{"formula": "surface reaction CH₃CH₂OH(ads) → CH₂CH₂OH(ads) + H(ads) on Cp-covered Mo(110) (2.3 Cp nm⁻²)", "case": "slab area 1.75 × 10⁻¹⁴ cm² per cell", "xc": "rev-vdW-DF2", "remark": "this method missed its lab check on clean surfaces' barriers; the clean surface's cell may differ in width", "E_TS(covered) − E_TS(clean), both relative to the gas phase [eV]": 0.33}
{"formula": "reaction TiCpCl3* → TiCl3* + (Cp)* on Si-terminated C54-TiSi2(111) precovered with 3.3 (Cp) per nm²", "case": "slab area 1.82 × 10⁻¹⁴ cm² per cell", "xc": "optB88-vdW//rev-vdW-DF2", "remark": "the same calculation in rev-vdW-DF2 missed its lab check on clean surfaces' barriers; only an estimate, as no saddle converged; the clean surface's cell may differ in width", "E_TS(covered) − E_TS(clean), both relative to the gas phase [eV]": 1.32}
{"formula": "reaction Ru(cymene)(tmm)* → Ru(CH2C(CH)CH2)(cymene)* + H* on Ru(0001) precovered with 7.5 NH per nm²", "case": "1.59 nm² cell, cymene: p-cymene, tmm: trimethylenemethane", "xc": "r²SCAN+rVV10//rev-vdW-DF2", "remark": "the same calculation in rev-vdW-DF2 missed its lab check on clean surfaces' barriers; the layer has a lower arrangement that the search missed; the clean surface's value is doubtful; it binds differently on the clean surface", "E_TS(covered) − E_TS(clean), both relative to the gas phase [eV]": 1.24}
{"formula": "the reaction Cu(P(CH3)3)(Cp)* → Cu(P(CH3)3)* + (Cp)* on Al-terminated θ-CuAl2(001) precovered with 6.0 C2H5 per nm²", "case": "1.83 nm² cell", "xc": "optB88-vdW//rev-vdW-DF2", "remark": "the same calculation in rev-vdW-DF2 missed its lab check on clean surfaces' barriers; the saddle has no imaginary mode on a rigid slab; the surface itself rearranges; the layer rearranges into a higher form than its reference, and a lower one may exist; the search may have missed a lower arrangement of the layer; getting through the layer probably has a higher barrier; it binds differently on the clean surface", "E_TS(covered) − E_TS(clean), both relative to the gas phase [eV]": 3.21}
{"formula": "step NH₃* → NH₂* + H* on hfac-precovered Ir(111) (1.9 hfac/nm²)", "case": "1.61 nm² cell, hfac: hexafluoroacetylacetonate", "xc": "rev-vdW-DF2", "remark": "this method missed its lab check on clean surfaces' barriers; the clean surface's cell may differ in width", "E_TS(covered) − E_TS(clean), both relative to the gas phase [eV]": 0.08}
{"formula": "surface reaction CH₃OH(ads) → CH₂OH(ads) + H(ads) on Cp-covered Rh(111) (1.9 Cp nm⁻²)", "case": "slab area 1.57 × 10⁻¹⁴ cm² per cell", "xc": "RPBE//rev-vdW-DF2", "remark": "it binds differently on the clean surface; the clean surface's cell may differ in width", "E_TS(covered) − E_TS(clean), both relative to the gas phase [eV]": 0.11}
{"formula": "surface step Si₂H₆* + Cl* → SiH₃SiH₂* + HCl* on the Ni/Si-terminated NiSi(111) surface at a preadsorbed Cl coverage of 6.9 nm⁻²", "case": "slab area 1.16 × 10⁻¹⁴ cm² per cell", "xc": "rev-vdW-DF2", "remark": "this method missed its lab check on clean surfaces' barriers; the surface itself rearranges; it binds differently on the clean surface", "E_TS(covered) − E_TS(clean), both relative to the gas phase [eV]": 0.76}
{"formula": "reaction Ru(Me-amd)2(CO)2* → Ru(Me-amd)(CO)2* + Me-amd* on Al-terminated RuAl(100) precovered with 14.9 Al per nm²", "case": "1.61 nm² cell, Me-amd: N,N'-dimethylacetamidinate", "xc": "rev-vdW-DF2", "remark": "this method missed its lab check on clean surfaces' barriers; the surface itself rearranges; the layer is metastable; the clean surface was searched harder than the layer; DFT didn't follow the whole path; it binds differently on the clean surface; the clean surface's value is doubtful", "E_TS(covered) − E_TS(clean), both relative to the gas phase [eV]": -0.39}